Formula  System  Functional  Remark  Result
slab model of the orthorhombic Pca21 HfO2 (011) surface (free-standing, 8 cation layers)  polar axis c, in-plane lattice relaxed, with areas as cut, with 1 × (OH⁻ added on the positive face and H⁺ added on the negative face) per 37 Å² cell  r2SCAN+rVV10  not checked against measurements  effective coordination number CN_eff for cation plane 1, starting from the surface with positive polarization charge 5.6; effective coordination number CN_eff for cation plane 2, starting from the surface with positive polarization charge 6.5; effective coordination number CN_eff for cation plane 3, starting from the surface with positive polarization charge 6.8; effective coordination number CN_eff for cation plane 4, starting from the surface with positive polarization charge 6.7; effective coordination number CN_eff for cation plane 5, starting from the surface with positive polarization charge 6.7; effective coordination number CN_eff for cation plane 6, starting from the surface with positive polarization charge 6.7
a free-standing (100) film of 8 cation layers cut from tetragonal (P42/nmc) Hf0.5Zr0.5O2  indexed on a 3.6 × 3.6 × 5.2 Å cell, Hf and Zr in alternate planes, with 2 × (O replaced by 2 F) on each face per 37 Å² cell  r2SCAN+rVV10  not checked against measurements; it may have no barrier to the lower form; only metastable  layer-resolved ECoN averaged over both slab faces, cation layer 1 from the surface 5.3; layer-resolved ECoN averaged over both slab faces, cation layer 2 from the surface 7.0; layer-resolved ECoN averaged over both slab faces, cation layer 3 from the surface 6.9; layer-resolved ECoN averaged over both slab faces, cation layer 4 from the surface 6.8
freestanding (010)-oriented film of θ-phase Al2O3 (C2/m, 5 cation layers thick)  indexed on a 11.8 × 2.9 × 5.6 Å cell, bare  r2SCAN+rVV10  not checked against measurements; it may have no barrier to the lower form; only metastable  ECN of cation layer 1 from the higher-vacuum-level face 3.5; ECN of cation layer 2 from the higher-vacuum-level face 4.2; ECN of cation layer 3 from the higher-vacuum-level face 4.8; ECN of cation layer 4 from the higher-vacuum-level face 4.6; ECN of cation layer 5 from the higher-vacuum-level face 3.4
substrate-free ZrO2 film 2 cation layers thick, cut parallel to the (101) plane of the tetragonal P42/nmc crystal  indexed on a 3.6 × 3.6 × 5.2 Å cell, in-plane lattice relaxed, with areas as cut, bare  r2SCAN+rVV10  not checked against measurements; the film left that phase as it relaxed, and what it became depends on the search  layer-resolved ECoN averaged over both slab faces, cation layer 1 from the surface 6.9